DFT results

| compound | symmetry | system | theory | remark | substitution energy [eV] |
|---|---|---|---|---|---|
| BiInS | - | selenium-on-sulfur substitution (Se_S) in a sheet, 1 in 12 | r2SCAN+D3(BJ)+SOC | doubtful: it includes the strain energy of another functional's geometry | 0.16 |
| Cu2CdSnTe4 | I-42m | Mo substituting for Cd, 1 in 4 | r²SCAN | - | 2.49 |
| InAl2P2As | P63mc | Si substituting for As, 1 in 8 | SCAN+rVV10 | doubtful: it includes the strain energy of another functional's geometry | 1.49 |
| CuZn3InS5 | P1 | Ga substituting for In (site 1 of 2), 1 in 4 | HSE06 | - | -0.30 |
| CdHg2Te3 | Pm | thallium-on-mercury substitution (Tl_Hg) (site 3 of 4), 1 in 8 | PET-MAD-S 1.6+D3(BJ) (machine-learned potential) | - | 0.08 |
| B2 cobalt aluminide | Pm-3m | manganese-on-aluminum substitution (Mn_Al), 1 in 16 | r²SCAN | - | 0.82 |
| Ga4P3Sb | Amm2 | As substituting for Sb, 1 in 4 | PBEsol | - | -0.87 |
| MgFe2O4 (magnesium ferrite) | P2/m | cadmium-on-iron substitution (Cd_Fe), 1 in 8 | r²SCAN | doubtful: it includes the strain energy of another functional's geometry | 2.63 |